monoclinic SbTe5 (No. 10) / r²SCAN+rVV10 / plasma frequency 5.83 eV / rms Fermi velocity 9.55 ×10⁵ m/s / resistivity times mean free path 14.8 ×10⁻¹⁶ Ω m² / lowest plasma frequency 2.00 eV / highest plasma frequency 7.33 eV / resistivity times mean free path along best axis 9.67 ×10⁻¹⁶ Ω m²
tetragonal AlAu4In3Sr2 (No. 115) / DFT (r2SCAN) / plasma frequency 5.00 eV / rms Fermi velocity 7.43 ×10⁵ m/s / resistivity times mean free path 15.1 ×10⁻¹⁶ Ω m² / lowest plasma frequency 3.54 eV / highest plasma frequency 5.58 eV / resistivity times mean free path along best axis 11.8 ×10⁻¹⁶ Ω m²
monoclinic As4Hf2Ni2Rh2Ti (No. 6) / DFT (r2SCAN) / plasma frequency 2.08 eV / rms Fermi velocity 2.07 ×10⁵ m/s / resistivity times mean free path 25.3 ×10⁻¹⁶ Ω m² / lowest plasma frequency 1.31 eV / highest plasma frequency 2.51 eV / resistivity times mean free path along best axis 17.8 ×10⁻¹⁶ Ω m²
monoclinic Ca2Pd2Pt (No. 15) / DFT (r2SCAN) / plasma frequency 3.05 eV / rms Fermi velocity 4.73 ×10⁵ m/s / resistivity times mean free path 27.0 ×10⁻¹⁶ Ω m² / lowest plasma frequency 2.64 eV / highest plasma frequency 3.62 eV / resistivity times mean free path along best axis 18.3 ×10⁻¹⁶ Ω m²
Zr5SnSb2 (I4/mcm) / DFT (r2SCAN) / plasma frequency 2.40 eV / rms Fermi velocity 2.40 ×10⁵ m/s / resistivity times mean free path 23.9 ×10⁻¹⁶ Ω m² / lowest plasma frequency 1.86 eV / highest plasma frequency 3.21 eV / resistivity times mean free path along best axis 15.2 ×10⁻¹⁶ Ω m²
hexagonal B2Pd13Y3 (No. 191) / DFT (r2SCAN) / plasma frequency 3.82 eV / rms Fermi velocity 5.17 ×10⁵ m/s / resistivity times mean free path 18.1 ×10⁻¹⁶ Ω m² / lowest plasma frequency 3.60 eV / highest plasma frequency 4.24 eV / resistivity times mean free path along best axis 16.0 ×10⁻¹⁶ Ω m²
orthorhombic Ga3Sr2 (No. 43) / DFT (r2SCAN) / plasma frequency 2.76 eV / rms Fermi velocity 3.76 ×10⁵ m/s / resistivity times mean free path 28.2 ×10⁻¹⁶ Ω m² / lowest plasma frequency 2.31 eV / highest plasma frequency 3.43 eV / resistivity times mean free path along best axis 20.2 ×10⁻¹⁶ Ω m²
tetragonal Ru3V2 (No. 139) / DFT (r2SCAN) / plasma frequency 3.39 eV / rms Fermi velocity 2.82 ×10⁵ m/s / resistivity times mean free path 13.6 ×10⁻¹⁶ Ω m² / lowest plasma frequency 2.10 eV / highest plasma frequency 3.87 eV / resistivity times mean free path along best axis 10.8 ×10⁻¹⁶ Ω m²
monoclinic C4La3Rh (No. 12) / DFT (r2SCAN) / plasma frequency 2.11 eV / rms Fermi velocity 3.76 ×10⁵ m/s / resistivity times mean free path 44.2 ×10⁻¹⁶ Ω m² / lowest plasma frequency 1.79 eV / highest plasma frequency 2.59 eV / resistivity times mean free path along best axis 30.2 ×10⁻¹⁶ Ω m²
La2GdMg3Pt2Au (Amm2) / DFT (r2SCAN) / plasma frequency 2.58 eV / rms Fermi velocity 2.91 ×10⁵ m/s / resistivity times mean free path 23.7 ×10⁻¹⁶ Ω m² / lowest plasma frequency 2.30 eV / highest plasma frequency 2.91 eV / resistivity times mean free path along best axis 19.4 ×10⁻¹⁶ Ω m²
monoclinic NiPtZn3 (No. 15) / DFT (r2SCAN) / plasma frequency 6.03 eV / rms Fermi velocity 8.16 ×10⁵ m/s / resistivity times mean free path 11.4 ×10⁻¹⁶ Ω m² / lowest plasma frequency 5.23 eV / highest plasma frequency 7.38 eV / resistivity times mean free path along best axis 7.88 ×10⁻¹⁶ Ω m²
orthorhombic CuRh5Zr6 (No. 71) / DFT (r2SCAN) / plasma frequency 4.53 eV / rms Fermi velocity 3.70 ×10⁵ m/s / resistivity times mean free path 9.82 ×10⁻¹⁶ Ω m² / lowest plasma frequency 4.20 eV / highest plasma frequency 4.96 eV / resistivity times mean free path along best axis 8.13 ×10⁻¹⁶ Ω m²
orthorhombic In3Pt2Sc2Ti (No. 38) / DFT (r2SCAN) / plasma frequency 3.76 eV / rms Fermi velocity 4.96 ×10⁵ m/s / resistivity times mean free path 18.2 ×10⁻¹⁶ Ω m² / lowest plasma frequency 2.32 eV / highest plasma frequency 5.45 eV / resistivity times mean free path along best axis 9.64 ×10⁻¹⁶ Ω m²
CrB-type SrGe (Cmcm) / DFT (r2SCAN) / plasma frequency 2.56 eV / rms Fermi velocity 5.27 ×10⁵ m/s / resistivity times mean free path 41.7 ×10⁻¹⁶ Ω m² / lowest plasma frequency 1.50 eV / highest plasma frequency 3.38 eV / resistivity times mean free path along best axis 26.0 ×10⁻¹⁶ Ω m²
rhombohedral AgAl2Au4Zn (No. 166) / DFT (r2SCAN) / plasma frequency 8.49 eV / rms Fermi velocity 14.3 ×10⁵ m/s / resistivity times mean free path 9.91 ×10⁻¹⁶ Ω m² / lowest plasma frequency 8.28 eV / highest plasma frequency 8.60 eV / resistivity times mean free path along best axis 9.66 ×10⁻¹⁶ Ω m²
orthorhombic SSn3 (No. 25) / r²SCAN+rVV10 / plasma frequency 5.61 eV / rms Fermi velocity 9.69 ×10⁵ m/s / resistivity times mean free path 16.3 ×10⁻¹⁶ Ω m² / lowest plasma frequency 5.31 eV / highest plasma frequency 6.13 eV / resistivity times mean free path along best axis 15.8 ×10⁻¹⁶ Ω m²
tetragonal AlHf4P (No. 124) / DFT (r2SCAN) / plasma frequency 3.21 eV / rms Fermi velocity 4.28 ×10⁵ m/s / resistivity times mean free path 23.1 ×10⁻¹⁶ Ω m² / lowest plasma frequency 2.52 eV / highest plasma frequency 4.27 eV / resistivity times mean free path along best axis 14.6 ×10⁻¹⁶ Ω m²
monoclinic Ga3InMg2 (No. 15) / DFT (r2SCAN) / plasma frequency 7.10 eV / rms Fermi velocity 10.1 ×10⁵ m/s / resistivity times mean free path 10.4 ×10⁻¹⁶ Ω m² / lowest plasma frequency 6.79 eV / highest plasma frequency 7.34 eV / resistivity times mean free path along best axis 9.87 ×10⁻¹⁶ Ω m²
orthorhombic ScZr5 (No. 65) / DFT (r2SCAN) / plasma frequency 4.37 eV / rms Fermi velocity 3.40 ×10⁵ m/s / resistivity times mean free path 9.64 ×10⁻¹⁶ Ω m² / lowest plasma frequency 4.28 eV / highest plasma frequency 4.45 eV / resistivity times mean free path along best axis 9.10 ×10⁻¹⁶ Ω m²
tetragonal AlMn5Ta4 (No. 123) / DFT (r2SCAN) / plasma frequency 3.22 eV / rms Fermi velocity 4.60 ×10⁵ m/s / resistivity times mean free path 23.6 ×10⁻¹⁶ Ω m² / lowest plasma frequency 1.37 eV / highest plasma frequency 3.82 eV / resistivity times mean free path along best axis 17.0 ×10⁻¹⁶ Ω m²
tetragonal CaNRh (No. 123) / DFT (r2SCAN) / plasma frequency 5.89 eV / rms Fermi velocity 7.45 ×10⁵ m/s / resistivity times mean free path 10.8 ×10⁻¹⁶ Ω m² / lowest plasma frequency 2.53 eV / highest plasma frequency 9.56 eV / resistivity times mean free path along best axis 4.24 ×10⁻¹⁶ Ω m²
monoclinic Al3Ir2La (No. 12) / DFT (r2SCAN) / plasma frequency 3.43 eV / rms Fermi velocity 4.29 ×10⁵ m/s / resistivity times mean free path 19.4 ×10⁻¹⁶ Ω m² / lowest plasma frequency 1.98 eV / highest plasma frequency 5.12 eV / resistivity times mean free path along best axis 9.33 ×10⁻¹⁶ Ω m²
TaIr5Ga4 (P4/mmm) / DFT (r2SCAN) / plasma frequency 5.36 eV / rms Fermi velocity 7.78 ×10⁵ m/s / resistivity times mean free path 14.9 ×10⁻¹⁶ Ω m² / lowest plasma frequency 4.95 eV / highest plasma frequency 5.55 eV / resistivity times mean free path along best axis 12.9 ×10⁻¹⁶ Ω m²
CaIn12Sn6 (R-3) / DFT (r2SCAN) / plasma frequency 4.28 eV / rms Fermi velocity 6.47 ×10⁵ m/s / resistivity times mean free path 18.4 ×10⁻¹⁶ Ω m² / lowest plasma frequency 4.19 eV / highest plasma frequency 4.32 eV / resistivity times mean free path along best axis 18.1 ×10⁻¹⁶ Ω m²
AgCu4F8 (C2/m) / r²SCAN+U / plasma frequency 0.49 eV / rms Fermi velocity 0.34 ×10⁵ m/s / resistivity times mean free path 80.3 ×10⁻¹⁶ Ω m² / lowest plasma frequency 0.19 eV / highest plasma frequency 0.70 eV / resistivity times mean free path along best axis 46.5 ×10⁻¹⁶ Ω m²
cubic CdMn7O12 / r²SCAN+U / plasma frequency 2.83 eV / rms Fermi velocity 5.05 ×10⁵ m/s / resistivity times mean free path 31.2 ×10⁻¹⁶ Ω m² / spin polarisation of current 100 %
monoclinic Au2PtSb2Sn2 (No. 12) / DFT (r2SCAN) / plasma frequency 5.52 eV / rms Fermi velocity 7.92 ×10⁵ m/s / resistivity times mean free path 13.9 ×10⁻¹⁶ Ω m² / lowest plasma frequency 4.36 eV / highest plasma frequency 6.15 eV / resistivity times mean free path along best axis 11.8 ×10⁻¹⁶ Ω m²
monoclinic Cs3LiS6U2 (No. 12) / r²SCAN+rVV10 / plasma frequency 0.38 eV / rms Fermi velocity 1.12 ×10⁵ m/s / resistivity times mean free path 407 ×10⁻¹⁶ Ω m² / lowest plasma frequency 0.07 eV / highest plasma frequency 0.55 eV / resistivity times mean free path along best axis 200 ×10⁻¹⁶ Ω m²
PbCr5Se8 (C2/m) / DFT (r2SCAN) / plasma frequency 1.78 eV / rms Fermi velocity 3.50 ×10⁵ m/s / resistivity times mean free path 75.2 ×10⁻¹⁶ Ω m² / lowest plasma frequency 0.75 eV / highest plasma frequency 2.79 eV / resistivity times mean free path along best axis 43.4 ×10⁻¹⁶ Ω m²
monoclinic Cu2Ga4Mg (No. 12) / DFT (r2SCAN) / plasma frequency 6.75 eV / rms Fermi velocity 9.85 ×10⁵ m/s / resistivity times mean free path 11.3 ×10⁻¹⁶ Ω m² / lowest plasma frequency 5.91 eV / highest plasma frequency 7.89 eV / resistivity times mean free path along best axis 8.79 ×10⁻¹⁶ Ω m²
orthorhombic AgAl5Y6 (No. 65) / DFT (r2SCAN) / plasma frequency 2.79 eV / rms Fermi velocity 3.96 ×10⁵ m/s / resistivity times mean free path 26.4 ×10⁻¹⁶ Ω m² / lowest plasma frequency 2.71 eV / highest plasma frequency 2.86 eV / resistivity times mean free path along best axis 24.9 ×10⁻¹⁶ Ω m²
orthorhombic Ag5MgSc6 (No. 71) / DFT (r2SCAN) / plasma frequency 3.71 eV / rms Fermi velocity 3.89 ×10⁵ m/s / resistivity times mean free path 14.6 ×10⁻¹⁶ Ω m² / lowest plasma frequency 3.60 eV / highest plasma frequency 3.78 eV / resistivity times mean free path along best axis 13.9 ×10⁻¹⁶ Ω m²